DFT results

Formula & Symmetry & Case & Functional & Remark & Result \\
\hline
YPtZn2 & Pmmn & - & r2SCAN & - & density 9.31 g/cm³; energy above competing phases 32 meV/atom; cohesive energy 3.97 eV/atom; states at Fermi level 0.51 per eV per atom \\
Ti$_{2}$La$_{2}$Ge$_{2}$O$_{11}$ & C2/m & - & r2SCAN & - & density 5.80 g/cm³; energy above competing phases 58 meV/atom; cohesive energy 6.25 eV/atom \\
BaPbO3 & Imma & - & r2SCAN & - & computed least direct gap 0.29 eV \\
NbNaSe$_{2}$ & P$\bar{6}$m2 & - & r²SCAN+rVV10 & - & density 5.60 g/cm³; energy above competing phases 31 meV/atom; cohesive energy 4.50 eV/atom \\
V$_{4}$C$_{2}$N & C2/m & without spin polarization & r2SCAN & - & formation energy -0.81 eV per atom \\
Rb4PtCrSe4 & P21 & - & PBE & - & magnetic moment 0.00 μB per atom \\
Mn$_{3}$BaS$_{4}$ & P2 & - & r2SCAN & - & volume 25.2 Å³ per atom \\
Hg$_{2}$TlLi$_{3}$Te$_{4}$ & R3m & - & r2SCAN & - & computed band gap 0.47 eV \\
SrGe$_{2}$Br$_{6}$ & R3 & - & optB88-vdW & - & magnetic moment 0.00 μB per atom \\
(C$_{2}$H$_{3}$N)$_{2}$(Br$_{2}$) & C2/m & - & DD-RSH-CAM with spin-orbit coupling & - & computed excess of the least direct gap over the band gap by DD-RSH-CAM 0.03 eV \\
Ba2CaTeO6 & Fm-3m & - & HSE06 & - & magnetic moment 0.00 μB per atom \\
CoSrGe$_{2}$O$_{6}$ & C2/m & - & r²SCAN+U & the magnetic order is undecided & largest atomic moment 2.59 μB; magnetisation 0.27 T; lead of parallel spins over the best other order -0.1 meV per magnetic atom \\
IrTaGe & Pnma & - & r2SCAN & - & formation energy -0.40 eV per atom \\
cubic cesium thallium iodide CsTlI2 & Fm-3m & - & HSEsol & - & volume 40.6 Å³ per atom \\
Zr$_{3}$Mg & Pm$\bar{3}$m & - & r2SCAN & - & magnetic moment 0.00 μB per atom \\
orthorhombic terbium gold germanide Tb2AuGe6 & Amm2 & - & r2SCAN & - & volume 20.5 Å³ per atom \\
Fe$_{3}$LiO$_{2}$F$_{6}$ & P$\bar{4}$2$_{1}$m & - & r²SCAN+U & - & largest altermagnetic splitting 0.32 eV; mean altermagnetic splitting 0.081 eV; lead of the best altermagnetic order over the best other 13.7 meV per magnetic atom \\
cesium hexachlorobismuthate(III) & R$\bar{3}$c & - & r²SCAN+rVV10 & - & computed band gap 4.55 eV \\
CrAsS & P2$_{1}$/c & - & r2SCAN & - & largest atomic moment 2.81 μB; magnetisation 0.65 T; lead of parallel spins over the best other order 26.8 meV per magnetic atom \\
SiI$_{2}$ClF$_{5}$ & P1 & - & r²SCAN+D4 & - & formation energy -2.05 eV per atom \\
Rh$_{4}$Cu$_{3}$LaO$_{12}$ & Im$\bar{3}$ & - & r2SCAN & - & density 7.50 g/cm³; energy above competing phases -12 meV/atom; cohesive energy 4.84 eV/atom \\
Li$_{2}$GeN$_{2}$ & P$\bar{3}$m1 & - & HSE06 & - & formation energy -0.27 eV per atom \\
PtSi$_{2}$P$_{2}$ & P2$_{1}$/c & - & HSEsol & - & magnetic moment 0.00 μB per atom \\
VLi$_{4}$Cl$_{6}$F & F$\bar{4}$3m & - & r²SCAN+U & the magnetic order is undecided & magnetic moment 0.17 μB per atom \\